Calculated properties

## indium nitride (InN), under biaxial strain of +0.75% in the (0001) plane
PET-OMAD-S (machine-learned potential) results
minimum optical phonon frequency ω_min at the Γ point (imaginary modes negative): 78.66 cm-1

## tetragonal ordered Ba0.5Sr0.5ZrO3 [#123], +0.8% uniaxial strain parallel to [100]
DFT (PBEsol) results
electron band mass: 0.49 m_0

## tetragonal strontium cobalt zirconium oxide (SrCo2ZrO6) [#123]
optB88-vdW results
remark: doubtful
DOS within ~0.2 eV of E_F: 0.462 states/eV per atom

## NaLiMn3O6 [C2], +3% uniaxial strain along [100], other dimensions held
CHGNet 0.3.0 (machine-learned potential) results
strain energy E_s: 4.417 meV atom⁻¹
uniaxial stress (tension positive): 4.120 GPa

## rhombohedral ordered Al0.5In0.5GaS3 [#146], +2.4% (0001) biaxial strain, out-of-plane dimension fixed
PET-OMat-S (machine-learned potential) results
strain energy E_s: 13.27 meV atom⁻¹
direction-averaged in-plane stress σ_ip (positive for tension): 4.314 GPa

## trigonal ordered VS0.5Se1.5 [#156], fixed Nb2SSe3 cell
hybrid DFT (HSE06) results
largest atomic spin magnetic moment: 1.227 Bohr magnetons

## tetragonal TiPbO2Se [#123]
SCAN results
remark: doubtful: it includes the strain energy of another functional's geometry
formation enthalpy: -1.8 eV per atom

## Na2GeWSe6 [R3]
PET-OMat-S (machine-learned potential) results
minimum optical phonon frequency ω_min at the Γ point (imaginary modes negative): -43.75 cm-1

## Ti2NbN3 [I4/mmm], +1.5% biaxial strain in the (001) plane
DFT-LDA results
DOS within ~0.2 eV of E_F: 0.431 states/eV per atom
strain energy E_s: 9.800 meV atom⁻¹
direction-averaged in-plane stress σ_ip (positive for tension): 10.78 GPa

## trigonal indium scandium oxide (InScO3) [#156], fixed LaScO3 cell
DFT-LDA results
average nearest-neighbor distance: 2.181 angstrom
average In-site bond length (8 nearest neighbors): 2.455 angstrom

## cubic cobalt aluminum silicide (Co4Al13Si4) [#216]
DFT (PBE) results
net spin moment: 0.0 μB/atom

## TaPbSe2 [P-6m2], at 4 GPa
revPBE results
DOS within ~0.2 eV of E_F: 0.418 states/eV per atom
⟨v_F⟩: 4.997 10⁵ m/s

## monoclinic GeBiSbTe4 [#3]
DFT (PBE) results
unit cell dimension a: 7.409 angstrom
b: 9.167 angstrom
cell parameter along the c axis: 7.409 angstrom
calculated density: 6.391 g cm⁻³
average nearest-neighbor distance: 2.884 angstrom
conventional unit-cell parameter β: 109.3 degrees

## hexagonal Co2PBi [#187]
DFT (PBEsol) results
DOS within ~0.2 eV of E_F: 0.463 states/eV per atom
⟨v_F⟩: 4.539 10⁵ m/s

## Pd4FePt3 [I4/mmm]
DFT (r2SCAN) results
formation enthalpy: -0.1 eV per atom

## Ba2ZrSnO6 [P4/mmm], +1.5% biaxial strain in the (100) plane
WC results
strain energy E_s: 6.806 meV atom⁻¹
direction-averaged in-plane stress σ_ip (positive for tension): 4.895 GPa

## Ga6Te3Se2S, two-dimensional crystal
PBE+D3(BJ) results
remark: doubtful
electron affinity: 4.0 eV

## Te [C2/m], at 1 GPa
DFT (PBEsol) results
unit cell dimension a: 7.458 angstrom
b: 4.301 angstrom
cell parameter along the c axis: 5.688 angstrom
calculated density: 6.968 g cm⁻³
average nearest-neighbor distance: 3.093 angstrom
minimum first-shell coordination distance d_min of Te: 3.092 angstrom
experiment: Te (hexagonal (trigonal symmetry), P3121) at ambient pressure: density 6.24 g/cm³ (298 K)

## cubic SrZrO3 [Pm-3m], at 4.5 GPa
DFT (r2SCAN) results
shear modulus (VRH average): 103.3 GPa
E_VRH: 261.3 GPa
C11: 380.8 GPa
C12: 87.68 GPa
C44: 81.44 GPa
experiment: SrZrO3 (perovskite, Pnma) at ambient pressure: Young's modulus 170 GPa

## SiO2 [I41/amd]
DFT (PBEsol) results
remark: doubtful
directional harmonic mean hole mass ⟨1/m_h*⟩⁻¹: 2.463 m_0

## GaAlN2 [P3m1]
DFT (PBE) results
electron band mass: 0.23 m_0

## wurtzite AlSb [#186], [1-100], [0001] shear strain component = +4.5%
GW (G0W0@PBE) results
calculated E_gap: 1.5 eV
experiment: unstrained AlSb (phase not stated): band gap 1.6 eV (indirect, approximate absorption edge, optical absorption)

## hexagonal strontium tin selenide (SrSnSe3) [#194]
MACE-MPA-0 (machine-learned potential) results
formation enthalpy: -0.8 eV per atom

## W4SSe7 [P3m1]
rev-vdW-DF2 results
electron band mass: 0.54 m_0